Simulation summary

| Crystal | Symmetry | System | Theory | Remark | Result |
|---|---|---|---|---|---|
| low-cristobalite SiO₂ (101) facet terminated by single silanols at 4.9/nm² | - | S atom (bonded to O and Si of the surface) of reacted atomic S (turned into HOS (with OH from the slab, on Si)), adsorption density 0.61 nm⁻² | r²SCAN on r²SCAN+rVV10 geometries | other products may be lower | Bader charge of S (ground state) -0.17 e; Bader charge of S (with the core hole, counting its charge) 0.16 e; adsorbate's gain of Bader electrons with the core hole (which overstates the charge transfer) 0.68 |
| loss of one H atom from adsorbed ScHBr₂ to the Al/Sc-terminated Al₃Sc(111) surface, leaving ScBr₂* and H* | - | - | rev-vdW-DF2 | - | Sc-H distance in the transition state (breaking bond) 2.76 Å; magnitude of the transition state's imaginary frequency (rigid slab) 415 cm-1; net Bader charge on the adsorbate in the transition state -0.75 e; zero-point correction to the forward barrier -0.03 eV |
| N vacancy close to the Si(001)/Si₃N₄ interface | - | a-Si₃N₄, 3.2 Å from interface 1, 3-Si-bonded site, E_F at Si VBM, chemical potential from the N₂ molecule | HISS | one site in one model; not checked against measurements | formation energy (charge +1) 2.57 eV; formation energy (charge 0) 3.40 eV |
| 4H-SiC | P6₃mc | O–vacancy defect pair (O_C–V_C), 4H crystal, complex on hexagonal (h) and cubic (k) carbon sites, Q = +1, electron spin 1/2, roughly Cs geometry | DD-PBE0 on HSE06 geometries | - | net spin on all the C atoms 0.35 electrons; net spin on all the O atoms 0.00 electrons; net spin on all the Si atoms 0.65 electrons |